DFT results

Al3InP3Sb (R3m, No. 160); LDA; computed minimum direct band gap 0.542 eV
Mg2SeTe (I-42d, No. 122); HSE; computed minimum direct band gap 3.220 eV